First-principles data

monoclinic HfO2 (P2_1/c), Ca–Ca complex (Ca_Hf–Ca_Hf)
functional: r²SCAN
remark: the host may rearrange around Ca_Hf–Ca_Hf(-2); the host may rearrange around Ca_Hf(0)
association energy (isolated defects minus complex) for Ca_Hf (q = -2) + Ca_Hf (q = 0) → (Ca_Hf-Ca_Hf) (q = -2): 0.91 eV